| crystal | system | functional | remark | adsorption energy prior to reaction, negative for binding [eV] | reaction energy ΔE, separated reactants → separated products [eV] | reaction energy to the adsorbed product state, referenced to the separated reactants, before desorption [eV] | E$_{des}$ of the gaseous product [eV] |
|---|---|---|---|---|---|---|---|
| H-covered Si(110) | reaction BH3(g) + H* → BH2* + H2(g) (exchange with a surface group; the two bonds swap partners) at a surface Si atom, 1.25 nm² cell | rev-vdW-DF2//r2SCAN+rVV10 | not checked against measurements | -0.78 | 0.01 | -0.04 | 0.05 |